First-principles data

sX-LDA gives triclinic InAu2AsSe4 in P1 a calculated smallest direct gap of 1.330 eV.